Calculated properties

Q: What does r2SCAN give for substitutional nitrogen on the carbon site (site 2 of 4) in NbTi5C6 (P2/m) (1 of 24 replaced)?
A: The unit cell dimension a is 5.328 Å, the unit-cell parameter b is 3.079 Å, the c is 7.534 Å, the average distance from the dopant site to its 6 nearest neighbors is 2.164 Å and the change in average atomic volume is -0.289 %.

Q: What does r2SCAN give for substitutional platinum on the palladium site (site 2 of 3) in Ba2Pd4SnSb3 (C222) (1 of 12 replaced)?
A: The unit cell dimension a is 6.696 Å, the unit-cell parameter b is 6.713 Å, the c is 10.87 Å, the average distance from the dopant site to its 4 nearest neighbors is 2.693 Å and the change in average atomic volume is -0.043 %.

Q: What does r2SCAN give for substitutional cobalt on the rhodium site in HfIrRh2 (P4/mmm) (1 of 16 replaced)?
A: The unit cell dimension a is 3.920 Å, the c is 3.921 Å, the average distance from the dopant site to its 12 nearest neighbors is 2.759 Å and the change in average atomic volume is -0.336 %.

Q: What does r2SCAN give for substitutional tantalum on the zirconium site in ZrV2Ga4 (I4/mmm) (1 of 4 replaced)?
A: The unit cell dimension a is 6.407 Å, the c is 5.144 Å, the average distance from the dopant site to its 4 nearest neighbors is 2.699 Å and the change in average atomic volume is -1.093 %.

Task: estimate the r2SCAN result for Rb5AuO2Te (P4/mmm).
Answer: unit cell dimension a 5.674 Å, c 9.517 Å, volumetric mass density 4.249 g/cc, nearest-neighbor distance averaged over all atoms 2.662 Å and average bond length from Au to its 2 closest atoms 2.009 Å

Q: What does r2SCAN give for substitutional nitrogen on the carbon site (site 4 of 5) in Ta3NbC4 (R-3m) (4.17% N-doped)?
A: The unit cell dimension a is 3.157 Å, the c is 61.93 Å, the average distance from the dopant site to its 6 nearest neighbors is 2.302 Å and the change in average atomic volume is -0.040 %.

Q: What does r2SCAN give for substitutional gallium on the indium site (next to 3 As and 1 Sb) in InAl2As2Sb (Pm) (1 of 4 replaced)?
A: The unit cell dimension a is 7.287 Å, the unit-cell parameter b is 4.200 Å, the c is 10.28 Å, the average distance from the dopant site to its 4 nearest neighbors is 2.519 Å and the change in average atomic volume is -1.870 %.

Q: What does r²SCAN+D3(BJ) give for substitutional zinc on the niobium site in 2H-niobium disulphide (1 of 8 replaced)?
A: The unit cell dimension a is 3.340 Å, the c is 11.96 Å, the average distance from the dopant site to its 6 nearest neighbors is 2.525 Å and the change in average atomic volume is 0.479 %.

Q: What does PBEsol give for RhCo7 (P-6m2)?
A: The unit cell dimension a is 5.002 Å and the c is 4.019 Å.

Task: estimate the r2SCAN result for SnGe4 (I41/a).
Answer: unit cell dimension a 9.251 Å and c 5.866 Å

Q: What does r2SCAN give for substitutional platinum on the cobalt site (site 2 of 2) in FeCo2NiSe6 (R3) (1 of 6 replaced)?
A: The unit cell dimension a is 6.057 Å, the c is 16.06 Å, the average distance from the dopant site to its 6 nearest neighbors is 2.515 Å and the change in average atomic volume is 2.074 %.

Task: estimate the r2SCAN result for Rb2LiVBr6 (P-3m1).
Answer: unit cell dimension a 7.419 Å and c 6.363 Å

Task: estimate the r2SCAN result for Ge7Si9 (Cm).
Answer: unit cell dimension a 6.780 Å, unit-cell parameter b 3.914 Å and c 25.65 Å

Task: estimate the r2SCAN result for substitutional cadmium on the silver site (site 1 of 2) in Ag2TeS3 (Cc) (1 of 12 replaced).
Answer: unit cell dimension a 6.818 Å, unit-cell parameter b 11.66 Å, c 7.899 Å, average distance from the dopant site to its 4 nearest neighbors 2.600 Å and change in average atomic volume -0.691 %

Task: estimate the r2SCAN result for Co4Al3Ge (Pmmm).
Answer: unit cell dimension a 2.848 Å, unit-cell parameter b 4.010 Å and c 8.015 Å

Task: estimate the r2SCAN result for substitutional germanium on the aluminum site (6-fold site) in Cu2Al3 (P-3m1) (1 of 18 replaced).
Answer: unit cell dimension a 4.111 Å, c 5.007 Å, average distance from the dopant site to its 6 nearest neighbors 2.528 Å and change in average atomic volume 0.827 %

Task: estimate the r2SCAN result for substitutional copper on the silver site in La3Ag2Al7 (R-3m) (1 of 8 replaced).
Answer: unit cell dimension a 5.693 Å, c 26.95 Å, average distance from the dopant site to its 6 nearest neighbors 2.663 Å and change in average atomic volume -0.631 %

Task: estimate the r2SCAN result for ScZrSnC (P-3m1).
Answer: unit cell dimension a 3.382 Å and c 14.68 Å

Task: estimate the r2SCAN result for substitutional copper on the silicon site in orthorhombic beryllium silicon nitride (Pna21) (1 of 8 replaced).
Answer: unit cell dimension a 4.997 Å, unit-cell parameter b 5.763 Å, c 4.696 Å, average distance from the dopant site to its 4 nearest neighbors 1.896 Å and change in average atomic volume 1.389 %

Task: estimate the r2SCAN result for substitutional iridium on the germanium site (10-fold site) in Nb5Ge3 (Fmmm) (1 of 12 replaced).
Answer: unit cell dimension a 9.469 Å, unit-cell parameter b 9.480 Å, c 12.00 Å, average distance from the dopant site to its 10 nearest neighbors 2.802 Å and change in average atomic volume 0.209 %

Q: What does r2SCAN give for CsCrSe2 (R-3m)?
A: The unit cell dimension a is 3.895 Å and the c is 24.13 Å.

Task: estimate the r2SCAN result for Pd substituting for Co (site 2 of 4) in ScHf2NbCo8 (R3m) (1 in 24).
Answer: unit cell dimension a 4.789 Å, c 23.64 Å, average distance from the dopant site to its 6 nearest neighbors 2.510 Å and change in average atomic volume 1.319 %

Q: What does r2SCAN give for KIrSe2 (R-3m)?
A: The unit cell dimension a is 3.875 Å, the c is 21.10 Å, the volumetric mass density is 7.065 g/cc, the nearest-neighbor distance averaged over all atoms is 2.708 Å and the smallest interatomic separation is 2.535 Å.

Q: What does r2SCAN give for substitutional lanthanum on the yttrium site in Y2RuAgC (P4/mmm) (1 of 12 replaced)?
A: The unit cell dimension a is 5.022 Å, the c is 3.874 Å, the average distance from the dopant site to its 2 nearest neighbors is 2.604 Å and the change in average atomic volume is 1.372 %.